Simulation summary

HSE06 gives Ta2Mo [C2/m] a density of states within about 0.2 eV of the Fermi level of 0.814 states/eV per atom and a mean Fermi velocity of 5.362 10⁵ m/s.
r²SCAN+SOC predicts that orthorhombic La2Pt4ZnAg3 [No. 21] (+1% (100) biaxial strain) has a density of states within about 0.2 eV of the Fermi level of 0.348 states/eV per atom, an energy relative to the unstrained cell of 2.058 meV/atom and a mean in-plane stress, positive in tension of 1.645 GPa.
r2SCAN gives orthorhombic Ta2WMoC4 [No. 25] a density of states within about 0.2 eV of the Fermi level of 0.487 states/eV per atom.
PBEsol gives orthorhombic TaZr2 [No. 65] (keeping the TaNb2 lattice) a density of states within about 0.2 eV of the Fermi level of 1.487 states/eV per atom, a Drude plasma energy (mean over directions) of 7.116 eV and a resistivity times mean free path, ρλ (mean over directions) of 4.964 10⁻¹⁶ Ω m².
BEEF-vdW predicts that NbB2 [Pmmn] (on the lattice of WB2) has a density of states within about 0.2 eV of the Fermi level of 0.601 states/eV per atom.
vdW-DF-cx predicts that orthorhombic NiAl3 [No. 63] has a density of states within about 0.2 eV of the Fermi level of 0.278 states/eV per atom.
MS1 gives cubic Cs2NaCdF6 [No. 225] (+3.6% biaxial (001) strain at constant perpendicular cell length) a density of states within about 0.2 eV of the Fermi level of 0.900 states/eV per atom, an energy relative to the unstrained cell of 8.734 meV/atom and a mean in-plane stress, positive in tension of 2.235 GPa.
r²SCAN+SOC gives BaAuZn2 [R3m] a density of states within about 0.2 eV of the Fermi level of 0.497 states/eV per atom and a mean Fermi velocity of 5.856 10⁵ m/s.
rVV10 gives GaSb3Se4Te2 [R3m] (+0.8% biaxial strain in the (0001) plane) a density of states within about 0.2 eV of the Fermi level of 0.118 states/eV per atom, an energy relative to the unstrained cell of 0.757 meV/atom and a mean in-plane stress, positive in tension of 0.550 GPa.
r2SCAN gives VPd [Pmma] (-0.75% uniaxial strain along [100]) a density of states within about 0.2 eV of the Fermi level of 1.169 states/eV per atom, a mean Fermi velocity of 2.927 10⁵ m/s, an energy relative to the unstrained cell of 0.556 meV/atom and a uniaxial stress, positive in tension of -1.988 GPa.
PBEsol predicts that rhombohedral SrAg2Al [No. 166] has a density of states within about 0.2 eV of the Fermi level of 0.505 states/eV per atom, a mean Fermi velocity of 7.038 10⁵ m/s, a shear modulus (Hill average) of 24.63 GPa, a Young's modulus (Hill average) of 63.24 GPa, an elastic constant C11 of 113.1 GPa and an elastic constant C12 of 42.71 GPa.
r²SCAN-L gives tetragonal Sr2CoO2Cl2 [No. 139] a density of states within about 0.2 eV of the Fermi level of 0.149 states/eV per atom, a spin polarisation near the Fermi level of -48.37 % and a largest spin moment on one atom of 2.231 μB.
MS-B86bl predicts that rhombohedral Ba2AuSi [No. 160] has a density of states within about 0.2 eV of the Fermi level of 0.701 states/eV per atom and a mean Fermi velocity of 3.224 10⁵ m/s.
PBEsol+SOC predicts that tetragonal LaPdMnGe2 [No. 119] has a density of states within about 0.2 eV of the Fermi level of 0.528 states/eV per atom, a largest spin moment on one atom of 3.337 μB and a largest orbital moment on one atom, in size of 0.011 μB.
HISS gives hexagonal SrPt3In2 [No. 191] a density of states within about 0.2 eV of the Fermi level of 0.258 states/eV per atom, a shear modulus (Hill average) of 60.97 GPa, a Young's modulus (Hill average) of 156.4 GPa, an elastic constant C11 of 182.9 GPa, an elastic constant C12 of 60.19 GPa and an elastic constant C13 of 85.97 GPa.
r2SCAN predicts that A15 Mo3Sn [Pm-3n] (-0.8% biaxial strain in the (110) plane) has a density of states within about 0.2 eV of the Fermi level of 0.560 states/eV per atom, an energy relative to the unstrained cell of 2.678 meV/atom and a mean in-plane stress, positive in tension of -3.281 GPa.
SCAN predicts that ZrNi2Si2 [I4/mmm] (at 10 GPa) has a density of states within about 0.2 eV of the Fermi level of 0.550 states/eV per atom.
HSEsol predicts that tetragonal CaZrCu2 [No. 123] (keeping the CaZrIr2 lattice) has a density of states within about 0.2 eV of the Fermi level of 0.692 states/eV per atom.
rev-vdW-DF2 predicts that trigonal ZrTaSnS6 [No. 156] has a density of states within about 0.2 eV of the Fermi level of 0.283 states/eV per atom.
HSE06 predicts that orthorhombic Hf2TaN [No. 65] has a density of states within about 0.2 eV of the Fermi level of 0.325 states/eV per atom.
PBEsol predicts that hexagonal KTlGe [No. 187] has a density of states within about 0.2 eV of the Fermi level of 0.138 states/eV per atom.
HSE06 predicts that monoclinic TaMo5 [No. 12] has a density of states within about 0.2 eV of the Fermi level of 0.378 states/eV per atom.
HSE06 predicts that TaNb2N [Cmmm] has a density of states within about 0.2 eV of the Fermi level of 0.483 states/eV per atom and a mean Fermi velocity of 4.451 10⁵ m/s.
r²SCAN+rVV10+SOC gives Pd5GeSi4 [P4/mmm] (remark: doubtful) a density of states within about 0.2 eV of the Fermi level of 0.331 states/eV per atom.